## La3SSb2 (Fddd)
r2SCAN+rVV10 results
total DOS at the Fermi energy calculated with SOC: 0.34 per eV per atom

## NiAs-type CuSn
r2SCAN results
total DOS at the Fermi energy calculated with SOC: 0.31 per eV per atom

## HfCoRuGa (F-43m)
r2SCAN results
total DOS at the Fermi energy calculated with SOC: 0.08 per eV per atom

## BiCa8Sn2 (C2/m)
r2SCAN results
total DOS at the Fermi energy calculated with SOC: 0.33 per eV per atom

## Pd9GaSb2 (P4/mmm)
r2SCAN results
total DOS at the Fermi energy calculated with SOC: 0.36 per eV per atom

## IrRuSi2Y (I-4m2)
r2SCAN results
total DOS at the Fermi energy calculated with SOC: 0.30 per eV per atom
SOC-corrected cohesive energy: 6.28 eV per atom

## Sc2Tl (P63/mmc)
r2SCAN results
total DOS at the Fermi energy calculated with SOC: 0.42 per eV per atom

## Hf2P7Ru12 (P-6)
r2SCAN results
total DOS at the Fermi energy calculated with SOC: 0.13 per eV per atom
SOC-corrected cohesive energy: 5.94 eV per atom

## Mg3NPt (Pm-3m)
r2SCAN results
total DOS at the Fermi energy calculated with SOC: 0.32 per eV per atom
SOC-corrected cohesive energy: 3.72 eV per atom

## AsAu2Ca2Sb (P3m1)
r2SCAN results
total DOS at the Fermi energy calculated with SOC: 0.05 per eV per atom

## Zr3Au2In (P4/mmm)
r2SCAN results
total DOS at the Fermi energy calculated with SOC: 0.75 per eV per atom

## AlGaLaPt2 (P4/nmm)
r2SCAN results
total DOS at the Fermi energy calculated with SOC: 0.75 per eV per atom

## UOs3 (Pm-3m)
r2SCAN results
total DOS at the Fermi energy calculated with SOC: 0.67 per eV per atom

## RuSnY4 (C2/c)
r2SCAN results
total DOS at the Fermi energy calculated with SOC: 0.76 per eV per atom

## Au3Ca2Ga4Sn (P-4m2)
r2SCAN results
total DOS at the Fermi energy calculated with SOC: 0.34 per eV per atom

## Ag2Bi (Fd-3m)
r2SCAN results
total DOS at the Fermi energy calculated with SOC: 0.38 per eV per atom

## Zr2Au4Zn3 (C2/m)
r2SCAN results
total DOS at the Fermi energy calculated with SOC: 0.41 per eV per atom

## Pt4RhY (Cmmm)
r2SCAN results
total DOS at the Fermi energy calculated with SOC: 0.57 per eV per atom
SOC-corrected cohesive energy: 5.66 eV per atom

## Hf4Bi2AsP (P-3m1)
r2SCAN results
total DOS at the Fermi energy calculated with SOC: 0.24 per eV per atom

## AcNPRu (P4/nmm)
r2SCAN results
total DOS at the Fermi energy calculated with SOC: 0.26 per eV per atom

## RuSbSc (P-62m)
r2SCAN results
total DOS at the Fermi energy calculated with SOC: 0.36 per eV per atom

## Zr4AlSn (I422)
r2SCAN results
total DOS at the Fermi energy calculated with SOC: 0.78 per eV per atom

## Li2Ba3PaO6 (P-3m1)
r2SCAN results
total DOS at the Fermi energy calculated with SOC: 0.13 per eV per atom

## HfMoV2 (Immm)
r2SCAN results
total DOS at the Fermi energy calculated with SOC: 1.03 per eV per atom